Calculated properties

At the LAK with a full core hole on r2SCAN geometries level, an O atom (neighbours Ga at 1.87 Å (which has 4 O), Ga at 1.90 Å (4 O), Ga at 1.92 Å (4 O)) in amorphous ternary oxide containing gallium and zinc in a mole ratio of 1 to 5 (defect-free, quenched sample 7, 1 eV broadening, energy scale calibrated to ZnO's measured peak) (remark: such values missed their lab check; a learned potential made the glass) shows an onset of the O K-edge absorption (where the cross-section reaches 0.25 Mb) of 532.56 eV, a centroid of the O K-edge absorption (over 528 to 548 eV) of 538.76 eV, a peak energy of the O K-edge absorption (1st of 3 peaks) of 534.3 eV, a peak energy of the O K-edge absorption (2nd of 3 peaks) of 539.0 eV and a peak energy of the O K-edge absorption (3rd of 3 peaks) of 544.0 eV. According to ωB97M-V/SMD//B3LYP-D4, the second transition state for NH3-assisted hydrolysis of the Si–Ge bond in the SiGe cluster model SiH(OH)2-GeH3 in aqueous solution (3 further explicit waters, etchant at 1 mol/L, associative path; at this point: Si-Ge breaks) has a Si-Ge Wiberg bond order (bond to the leaving group) of 0.36, an intrinsic atomic orbital charge on the central Si of 1.55 e and an intrinsic atomic orbital charge on the leaving Ge of -0.28 e. At the r2SCAN on HSE06 geometries level, a S-vacancy complex (S_C–v_C) in C (Fd-3m) (charge -1, spin 1/2, about D3d symmetry, nucleus: C with 4 C at 1.52 to 1.55 Å, 2.67 Å from the atom with the most spin, mean of 12 alike) shows a net spin on the atom (in its Voronoi cell) of -0.001 electrons. At the HSE06 ΔSCF on r2SCAN geometries level, F on the O site next to a Hf vacancy defect (F_O–v_Hf) in hafnon (HfSiO4) (charge -3, atom: F with 1 Si at 1.62 Å and 1 Hf at 2.40 Å, part of the defect) (remark: such values missed their lab check, which had only other elements) shows a core-level F 1s binding-energy shift (relative to F on O's site at charge +1) of -2.21 eV. At the ωB97M(2) with measured sublimation enthalpies level, the reaction Ir(CH2CHCH2)(CO)3(g) + 17/4 O2(g) → Ir(s) + 3 CO2(g) + 3 CO(g) + 5/2 H2O(g) (remark: the same calculation in ωB97M-V missed its lab check) shows a reaction enthalpy at 298 K of -16.95 eV. According to LAK on r2SCAN geometries, an H atom (neighbours Ga at 1.64 Å (which has 3 O), Zn at 1.83 Å (3 O); nearest O at 2.80 and 2.80 Å) at an O vacancy holding one H (charge +1; as H on metal; the missing O was bonded to 1 In, 1 Ga and 2 Zn; nearest metals Ga at 1.8 Å, Zn at 2.0 Å, In at 2.5 Å, Zn at 2.6 Å and Ga at 3.2 Å) in amorphous mixed oxide of indium, gallium and zinc in the atomic proportions 1:1:4 (remark: such values missed their lab check, which had only other elements; a learned potential made the glass) has a quadrupole coupling C_Q of ²H of 0.063 MHz and a field-gradient asymmetry η of 0.41. At the RPBE//r2SCAN+rVV10 level, the ligand transfer F* + SiCl3(CH3) → Cl* + SiFCl2(CH3), which hands Cl to a top Zn atom (originally bonded to 5 F) on (110) ZnF2 (1.65 nm² cell) (remark: r2SCAN+rVV10 missed its lab check on barriers) shows an activation barrier (from the adsorbed state) of 0.78 eV, a transition-state energy (relative to the separated reactants) of 1.00 eV and a reverse barrier (from the adsorbed products) of 0.81 eV. According to PBEsol on HSE06 geometries, Be on the Al site next to Li on the Al site (Be_Al–Li_Al) in wurtzite AlN (charge -1, spin 1, about C1 symmetry, nucleus: Li with 4 N at 1.91 to 2.30 Å, part of the defect, 2.18 Å from the atom with the most spin) has an isotropic ⁷Li hyperfine coupling a of -2.71 MHz, an axial ⁷Li hyperfine coupling b (A∥ = a + 2b) of -1.10 MHz, a quadrupole coupling eQVzz/h of ⁷Li of 0.30 MHz and a net spin on the atom (in its Voronoi cell) of 0.065 electrons. At the DFT-HSE06 level, a Mn interstitial defect (Mn_i) in InAl3P4 (P-43m) (an ordered alloy, with the pure elements as reservoirs) (remark: a lower state may be missing; a hybrid suits this metal reservoir poorly; not checked against measurements) shows a formation energy with Fermi level in mid gap of 0.77 eV, a most stable charge with Fermi level in mid gap of 2 e, a formation energy with Fermi level at valence band top (charge +2) of -1.63 eV, a formation energy with Fermi level at valence band top (charge +1) of -0.07 eV and a formation energy with Fermi level at valence band top (charge 0) of 2.16 eV. According to DFT-HSE06, a W interstitial defect (W_i) in monoclinic HfO2 (P21/c) (net spin 0 μB at charge 0 and 1 μB at charge -1) (remark: the spin is unsure) has a mass-weighted displacement ΔQ between the charge states (0/-1) of 6.16 amu^½ Å and a largest displacement of an atom between the charge states (0/-1) of 0.47 Å. At the optB88-vdW//rev-vdW-DF2 level, SiH3Cl adsorbed on a Ni/Si-terminated NiSi(111) slab already carrying 1.9 Me-amd per nm² (1.54 nm² cell, Me-amd: N,N'-dimethylacetamidinate) (remark: the same calculation in rev-vdW-DF2 missed its lab check on clean surfaces; an adsorbed state may be short-lived; the search may have missed a lower arrangement of the layer) shows an adsorption energy (negative if bound) of -0.60 eV. At the G0W0@ωB97X-D3(BJ)//ωB97X-D3(BJ) level, gaseous SiMe2(NC4H8) (name: dimethyl(pyrrolidino)silicon) (remark: not checked against measurements) shows a binding energy of occupied level 19 (counted from the highest, with levels of like energy grouped) of 22.0 eV, a binding energy of occupied level 20 (counted from the highest, with levels of like energy grouped) of 22.5 eV, a binding energy of occupied level 21 (counted from the highest, with levels of like energy grouped) of 23.3 eV, a binding energy of occupied level 22 (counted from the highest, with levels of like energy grouped) of 24.0 eV and a binding energy of occupied level 23 (counted from the highest, with levels of like energy grouped) of 28.0 eV.